* Ga4AlAs2P2Sb in Cm: RPBE (remark: doubtful: it includes the strain energy of another functional's geometry) Ga4AlAs4Sb–Ga4AlP4Sb mixing energy (Cm endmembers as reference) 2.483 meV per atom
* Al1 As3 Ga4 P1 Sb1 in #8: PBE+D3(BJ) (remark: doubtful: it includes the strain energy of another functional's geometry) Ga4AlAs4Sb–Ga4AlP4Sb mixing energy (Cm endmembers as reference) -1.377 meV per atom